monoclinic PdCo₂P₂O₈ (P2₁/c) by PBE+U → maximum spin magnetic moment on a single atom 2.780 μ_B
trigonal ordered Mg₀.₃₇₅Zn₀.₆₂₅O (P3m1), (112̄0) plane strained biaxially by -1% by PBEsol → V/N 12 Å³/atom
rhombohedral CdFeOS (R3m) by PBEsol (remark: doubtful: the average over energy may be far from the value at the Fermi level itself, and can even change the other way) → near-Fermi-level density of states (DOS, window half-width ≈ 0.2 eV) 0.703 states/eV per atom
ordered Hf₀.₅Ti₀.₅S₂, sheet, cell parameters taken from HfTiSe₄ by r²SCAN → electron affinity (EA) 5.7 eV